First-principles data

ordered Ti₀.₈Zr₀.₂ in I4/m; HISS (remark: without LO-TO splitting); highest-frequency Γ mode without LO–TO splitting: 245 cm-1
ScIn2N3 in Imm2; GGA-PBEsol; electron band mass: 0.25 m_0
Hf₂V₂CN₃ in Cmmm; HSE06; ΔH_f: -1.23 eV/atom
ZrSnPtSe6 in Cm; r2SCAN+D3(BJ); lowest optical-branch frequency at the BZ center (negative for an imaginary mode): 52.40 cm-1
Ba₂SrS₃ in Immm; HSE06; calculated band-gap energy: 3.16 eV
ordered Sn₀.₂₅Ge₁.₇₅C in P3m1, uniaxial [112̄0] strain of -0.5%; r²SCAN; electronic DOS in a window of about ±0.4 eV centered on the Fermi energy: 0.137 states/eV per atom; strain energy: 0.182 meV per atom; uniaxial stress σ (positive in tension): -0.804 GPa
ordered Mg₀.₂₅Cd₀.₇₅S in C2/m; GGA-PBEsol; lowest optical-branch frequency at the BZ center (negative for an imaginary mode): 72.15 cm-1
MgZn₂Te₃ in C222₁; r²SCAN; lowest optical-branch frequency at the BZ center (negative for an imaginary mode): 52.04 cm-1; average lattice thermal conductivity at 300 K: 11.57 W/m-K; average lattice thermal conductivity of the isotopically pure crystal at 300 K: 11.91 W/m-K
ordered AgFeSe₀.₅Te₁.₅ in C2; mBEEF (remark: not the ground state; doubtful: it includes the strain energy of another functional's geometry); ΔH_f: -0.07 eV/atom
Ti2SnSe6 in P-3m1; r2SCAN+D3(BJ); lowest optical-branch frequency at the BZ center (negative for an imaginary mode): 19.62 cm-1
Pb₃Zn₃Se₅Te in P3m1; LDA (remark: doubtful: the gap is so narrow that the bands may be inverted); direction-averaged hole mass m_h (harmonic mean): 0.543 m_0
AgGeSeS2 in C2/m, -1.5% biaxial strain in the (001) plane; r2SCAN+D3(BJ); lowest optical-branch frequency at the BZ center (negative for an imaginary mode): 33.57 cm-1
BaPdAlSi₂ in I4mm; PET-OMAD-S (machine-learned potential); G_VRH: 38.42 GPa; Young's modulus E in the Hill approximation: 98.69 GPa; C11: 123.3 GPa; C12: 46.90 GPa; C13: 56.74 GPa; C33: 119.1 GPa
InAlBP₃ in P3m1; MS0; atomic volume: 19.2 Å3/atom
SrAuP in P6̄m2; optB88-vdW; electronic DOS in a window of about ±0.2 eV centered on the Fermi energy: 0.104 states/eV per atom
TaCoRh2 in P4/mmm; MACE-MPA-0 (machine-learned potential); lowest optical-branch frequency at the BZ center (negative for an imaginary mode): 109.8 cm-1
Ti2SSe2Te in P3m1; rVV10; atomic volume: 23.2 Å3/atom
ordered SbSI₀.₇₅Cl₀.₂₅ in Cm; rVV10; incompressibility: 25 GPa
K₂HfF₄Cl₂ in C2/m; r²SCAN; lattice constant a: 12.02 angstrom; lattice parameter b: 6.044 angstrom; lattice constant c: 5.079 angstrom; ρ: 3.644 g/cc; average nearest-neighbor distance: 2.259 angstrom; β angle of the conventional unit cell: 94.13 °
HfV2In4 in I4/mmm; GGA-PBEsol; lowest optical-branch frequency at the BZ center (negative for an imaginary mode): 55.91 cm-1
WVIr₂ in P4/mmm; HSE06; electronic DOS in a window of about ±0.2 eV centered on the Fermi energy: 0.564 states/eV per atom; average Fermi velocity: 6.585 10⁵ m/s
BaCuIn in P6̄m2; PET-MAD-S 1.6 (machine-learned potential); ΔH_f: -0.25 eV/atom
AgCuF6 in R-3; HISS (remark: without LO-TO splitting); highest-frequency Γ mode without LO–TO splitting: 607 cm-1
ordered Mg₀.₂Zn₀.₈Se₀.₆Te₀.₄ in Cm, biaxial ε_∥ = -2%, (001) plane; HSE06; calculated band-gap energy: 2.21 eV
ordered NiTe₀.₂₅S₀.₇₅ in Pm; optB88-vdW; electronic DOS in a window of about ±0.2 eV centered on the Fermi energy: 0.732 states/eV per atom
NbVPt₃Zn in I4/mmm; HSE06; ΔH_f: -0.74 eV/atom
MgRh2Al in P4/mmm; MACE-MPA-0 (machine-learned potential); incompressibility: 144 GPa
Ga2GeO5 in Cmcm; r²SCAN (remark: without LO-TO splitting); highest-frequency Γ mode without LO–TO splitting: 861 cm-1
Zr₂PdSi₂ in Immm; r²SCAN; ΔH_f: -0.98 eV/atom
CdSnTeO₆ in P312; MS0; atomic volume: 13.1 Å3/atom
RuCuGa₂ in P4/mmm, lattice fixed to that of RuIrGa₂; r²SCAN; electronic DOS in a window of about ±0.2 eV centered on the Fermi energy: 0.432 states/eV per atom
MgIn₂GeN₄ in I4̄2m; HSE12; calculated direct band gap: 2.405 eV; direction-averaged hole mass m_h (harmonic mean): 0.430 m_0; G_VRH: 74.98 GPa; Young's modulus E in the Hill approximation: 194.1 GPa; C11: 224.5 GPa; C12: 118.4 GPa